First-principles data

Within r²SCAN, tetragonal TaHfC2 [No. 129] is found to have an atomic volume of 12 Å^3/atom.